{"formula": "reaction AlH(CH3)2* → AlH(CH3)* + CH3* on Al/Ni-terminated NiAl(110) precovered with 3.0 Me-amd per nm²", "case": "1.64 nm² cell, Me-amd: N,N'-dimethylacetamidinate", "xc": "rev-vdW-DF2", "remark": "the barrier may be too high, as the path starts above the reactants' lowest state; the layer rearranges into a higher form than its reference, and a lower one may exist", "breaking Al-C bond distance at the TS [Å]": 2.52, "modulus of the imaginary harmonic frequency of the transition structure on a rigid slab [1/cm]": 83, "q_ads(TS), net Bader charge [e]": -0.03, "zero-point energy contribution to the forward activation barrier [eV]": 0.00}
{"formula": "decomposition of adsorbed Al(Me-amd)(CH3) to adsorbed Al(Me-amd) and CH3 fragments on the Al/Ru termination of RuAl(110)", "case": "Me-amd: N,N'-dimethylacetamidinate", "xc": "rev-vdW-DF2", "breaking Al-C bond distance at the TS [Å]": 2.39, "modulus of the imaginary harmonic frequency of the transition structure on a rigid slab [1/cm]": 73, "q_ads(TS), net Bader charge [e]": 0.78, "zero-point energy contribution to the forward activation barrier [eV]": -0.02}
{"formula": "surface reaction of adsorbed AlH(CH3)2Cl with adsorbed Cu, giving adsorbed AlH(CH3)Cl and Cu(CH3), on the mixed Al/Cu-terminated (001) face of η2-CuAl with axes ordered b < c < a", "xc": "rev-vdW-DF2", "remark": "the saddle is only one stage's, and another may be higher; DFT didn't follow the whole path", "breaking Al-C bond distance at the TS [Å]": 2.87, "C-Cu bond length in the transition state (forming bond) [Å]": 2.00, "modulus of the imaginary harmonic frequency of the transition structure on a rigid slab [1/cm]": 102, "q_ads(TS), net Bader charge [e]": -1.40, "zero-point energy contribution to the forward activation barrier [eV]": -0.01}